Relaxed structures from a DFT study of the aqueous oxidation of the Ga-P bond of Ga(OH)2(H2O)-PH2 (a cluster model of GaP) by H2O2; 2 further explicit waters, multistep oxidation

They can include metastable forms and fragments. Learned potentials proposed many of the starting structures.

The reactants' complex (1 Ga, 12 H, 7 O and 1 P atoms, singlet), relaxed in B3LYP-D4 in a continuum of water:
21
pbc="F F F"
O -0.177 -0.118 -1.764
Ga 1.31 -0.224 -0.636
O 1.683 1.589 -0.364
O 0.484 -0.585 1.162
P 2.921 -1.867 -1.005
O -0.338 2.786 0.827
O -0.96 1.693 1.535
O -1.712 -2.041 0.881
O -2.346 0.367 -0.326
H -0.292 -0.923 -2.29
H 2.517 1.723 0.111
H 0.06 0.262 1.464
H -0.28 -1.236 1.114
H 3.417 -1.247 -2.186
H 3.879 -1.252 -0.151
H 0.459 2.347 0.385
H -3.082 0.711 -0.853
H -2.179 -2.243 1.706
H -2.187 -1.272 0.489
H -1.595 1.317 0.86
H -1.581 0.212 -0.959

An intermediate (1 Ga, 12 H, 7 O and 1 P atoms, singlet), relaxed in B3LYP-D4 in a continuum of water:
21
pbc="F F F"
O 1.297 -1.593 0.079
Ga 1.299 0.375 -0.208
O 0.219 0.487 -1.719
O -1.973 1.839 -0.855
P 3.42 1.331 -0.154
O 0.132 0.808 1.243
O -0.137 2.24 1.16
O -2.247 -0.402 0.974
O -1.057 -2.631 0.03
H 1.748 -1.893 0.886
H 0.703 0.804 -2.496
H -2.413 1.128 -0.352
H -1.22 1.369 -1.3
H 3.872 0.479 0.892
H 3.919 0.498 -1.193
H -1.379 0.043 1.183
H -0.862 2.271 0.482
H -1.351 -2.786 -0.882
H -2.732 -0.452 1.812
H -1.611 -1.875 0.364
H 0.374 -2.039 0.054

An intermediate (1 Ga, 12 H, 7 O and 1 P atoms, singlet), relaxed in B3LYP-D4 in a continuum of water:
21
pbc="F F F"
O -0.483 -1.763 0.262
Ga 0.67 -0.525 1.032
O -0.344 1.184 0.929
O -2.639 -1.058 -1.161
P 1.619 -0.845 3.133
O 2.796 0.851 0.027
O 1.865 -0.177 -0.413
O 0.804 0.869 -2.662
O -1.512 1.43 -1.325
H -0.574 -2.562 0.803
H -0.852 1.328 0.037
H -3.42 -1.088 -0.588
H 0.726 0.16 -3.317
H 1.761 0.548 3.382
H 0.358 -0.942 3.782
H 3.619 0.345 0.147
H -0.735 1.265 -1.918
H -0.974 1.326 1.654
H 1.22 0.443 -1.865
H -1.883 -1.37 -0.592
H -2.023 0.581 -1.346

An intermediate (1 Ga, 12 H, 7 O and 1 P atoms, singlet), relaxed in B3LYP-D4 in a continuum of water:
21
pbc="F F F"
O 2.734 -0.362 0.169
Ga 0.896 -0.364 -0.052
O -0.223 0.686 1.041
O 0.93 1.131 -1.519
P 0.785 -2.526 1.402
O -0.895 -0.672 -2.209
O -0.106 -1.456 -1.263
O -2.57 0.343 -0.324
O 0.022 3.158 0.014
H 3.141 0.339 -0.362
H -0.194 0.449 1.979
H 0.611 1.994 -1.139
H 0.222 0.812 -2.125
H 1.501 -2.569 2.615
H 1.233 -3.725 0.811
H -1.641 -0.349 -1.632
H -0.843 3.521 -0.231
H -1.805 0.475 0.293
H -3.133 -0.316 0.109
H -0.488 -2.931 1.85
H -0.175 2.362 0.573

The products' complex (1 Ga, 12 H, 7 O and 1 P atoms, singlet), relaxed in B3LYP-D4 in a continuum of water:
21
pbc="F F F"
O 0.636 1.338 1.818
Ga 1.056 0.2 0.423
O 2.623 -0.758 0.479
O 0.883 0.99 -1.221
P -0.244 -2.687 0.418
O 0.776 -0.99 -3.085
O -0.345 -1.164 0.502
O -1.573 2.329 -1.271
O -1.901 2.172 1.447
H 0.801 0.931 2.682
H 2.869 -1.002 1.383
H 0.04 1.495 -1.283
H 0.811 -0.267 -2.405
H 0.427 -3.257 1.509
H 0.426 -3.137 -0.729
H 0.975 -1.798 -2.589
H -0.987 1.842 1.664
H -1.754 2.317 -0.298
H -1.503 3.268 -1.502
H -1.521 -3.258 0.389
H -2.494 1.439 1.672

The products' complex (1 Ga, 12 H, 7 O and 1 P atoms, singlet), relaxed in B3LYP-D4 in a continuum of water:
21
pbc="F F F"
O 0.62 1.333 1.844
Ga 1.072 0.194 0.46
O 2.638 -0.762 0.552
O 0.931 0.986 -1.186
P -0.221 -2.695 0.406
O 0.963 -0.97 -3.069
O -0.326 -1.174 0.511
O -1.552 2.269 -1.303
O -1.895 2.202 1.417
H 0.764 0.928 2.713
H 2.869 -0.994 1.463
H 0.08 1.474 -1.272
H 0.932 -0.253 -2.382
H 0.561 -3.27 1.417
H 0.331 -3.129 -0.808
H 0.465 -1.703 -2.679
H -0.99 1.861 1.652
H -1.74 2.291 -0.33
H -1.507 3.199 -1.571
H -1.491 -3.276 0.5
H -2.505 1.49 1.663

An intermediate (1 Ga, 12 H, 7 O and 1 P atoms, singlet), relaxed in B3LYP-D4 in a continuum of water:
21
pbc="F F F"
O -0.722 -2.967 0.497
Ga 0.115 -1.33 0.356
O 1.595 -1.233 1.473
O -1.745 -0.139 -2.408
P -1.41 0.462 1.004
O 1.801 1.598 -1.243
O 0.584 -0.927 -1.394
O -2.397 0.917 -0.168
O 2.441 1.323 1.412
H -1.514 -3.007 -0.062
H 2.135 0.382 1.52
H 1.41 -1.579 2.36
H -2.183 0.494 -1.084
H -2.243 0.181 2.101
H -0.751 1.625 1.445
H 2.022 1.58 -0.278
H 1.055 -0.062 -1.416
H -2.29 -0.909 -2.63
H 1.093 2.255 -1.325
H -0.85 -0.508 -2.138
H 1.853 1.846 1.978

An intermediate (1 Ga, 12 H, 7 O and 1 P atoms, singlet), relaxed in B3LYP-D4 in a continuum of water:
21
pbc="F F F"
O -1.18 -0.382 -1.772
Ga -1.093 1.037 -0.579
O 0.353 -2.516 -1.309
O 1.455 -1.62 0.977
P -1.434 0.28 1.696
O -2.488 2.211 -0.908
O 2.768 0.616 0.261
O -0.425 -0.758 2.332
O 0.606 1.764 -0.786
H 3.413 0.5 -0.453
H 1.097 -1.991 0.125
H -2.091 -0.692 -1.889
H 0.378 -1.119 1.718
H -2.724 -0.265 1.847
H -1.496 1.372 2.584
H 0.981 -2.589 -2.044
H -0.217 -1.724 -1.526
H 2.01 -0.838 0.709
H -2.51 2.933 -0.262
H 1.985 1.073 -0.16
H 0.614 2.707 -0.559
